PZT 50/50 (Pb₂ZrTiO₆) (space group I4mm, #107) / hybrid DFT (HSE06) (remark: doubtful: it includes the strain energy of another functional's geometry) / energy of mixing from PbTiO3 and PbZrO3 in the P4mm structure 11.43 meV/atom